Reacted ClF3 (split into ClF (with no bond to the surface) and 2 × F (on Ge)) on Ge(100)(2×1) with 0.5 ML OH and 0.5 ML H paired on each dimer, with OH confined to one side of the row (adsorbed at a surface density of 0.78 × 10¹⁴ per cm²) was studied in r2SCAN on r2SCAN+rVV10 geometries (remark: other products may be lower), where its vacuum-level shift upon adsorption (vs. the adsorbate-free surface) equals 0.55 eV.
Reacted GeH4 (split into GeH3 (on N) and H (on Al)) on clean AlN(10-10) (adsorbed at a surface density of 1.08 × 10¹⁴ per cm²) was studied in r2SCAN on r2SCAN+rVV10 geometries (remark: other products may be lower), where its vacuum-level shift upon adsorption (vs. the adsorbate-free surface) equals -0.07 eV.
Within r2SCAN on r2SCAN+rVV10 geometries, intact adsorbed Ti(NMe2)4 on silicon (100) surface in the 2×1 reconstruction with one fluorine atom bonded to each dimer atom (adsorbed at a surface density of 0.85 × 10¹⁴ per cm²) (remark: partly dissociated, with a bond stretched by over 18%; at best metastable, as a reacted form is lower) is found to have a vacuum-level shift upon adsorption (vs. the adsorbate-free surface) of -1.72 eV.
Intact adsorbed AlMe2Cl on bare alpha-quartz SiO2 (0001) with a siloxane (Si–O–Si) bridged termination (adsorbed at a surface density of 0.70 × 10¹⁴ per cm²) was studied in r2SCAN on r2SCAN+rVV10 geometries, where its vacuum-level shift upon adsorption (vs. the adsorbate-free surface) equals 0.49 eV.
Intact adsorbed NH3 on hydroxylated monoclinic HfO2(001) surface (7.6 bridging OH/nm²) (adsorbed at a surface density of 0.95 × 10¹⁴ per cm²) was studied in r2SCAN on r2SCAN+rVV10 geometries, where its vacuum-level shift upon adsorption (vs. the adsorbate-free surface) equals -0.65 eV.
Intact adsorbed Si(nPr)Cl3 on hydroxylated anatase TiO2(001) surface (4.7 terminal OH/nm²) (adsorbed at a surface density of 0.78 × 10¹⁴ per cm²) was studied in r2SCAN on r2SCAN+rVV10 geometries (remark: the real surface's full reconstruction is left out), where its vacuum-level shift upon adsorption (vs. the adsorbate-free surface) equals -0.07 eV.
Intact adsorbed SiH2(NHtBu)2 on hydroxylated alpha-phase Al2O3 (0001) with 15.3 × 10¹⁴ bridging OH groups per cm² (adsorbed at a surface density of 0.73 × 10¹⁴ per cm²) was studied in r2SCAN on r2SCAN+rVV10 geometries, where its vacuum-level shift upon adsorption (vs. the adsorbate-free surface) equals 0.05 eV.
Reacted SiHMe3 (split into C3H9Si (on O) and H (on La)) on bare hexagonal La2O3(0001) (coverage 0.83 per nm²) was studied in r2SCAN on r2SCAN+rVV10 geometries (remark: other products may be lower), where its vacuum-level shift upon adsorption (vs. the adsorbate-free surface) equals -0.24 eV.
Intact adsorbed N2H4 on ZnO(0001) (wurtzite, hydroxylated, 5.6 bridging OH/nm²) (adsorbed at a surface density of 0.92 × 10¹⁴ per cm²) was studied in r2SCAN on r2SCAN+rVV10 geometries (remark: the slab has an unscreened polarization field; a bond of the surface opens), where its vacuum-level shift upon adsorption (vs. the adsorbate-free surface) equals 0.28 eV.